We ran DD-r²SCAN on C on Ge's site next to a vacancy of Ge in diamond-cubic Ge (Fd-3m) (net spin 0 μB at charge 0 and 1 μB at charge -1) (remark: the spin is unsure; may be a broken-symmetry spin state) and found that its mass-weighted displacement ΔQ between the charge states (0/-1) is 2.71 amu^½ Å and its largest displacement of an atom between the charge states (0/-1) is 0.20 Å.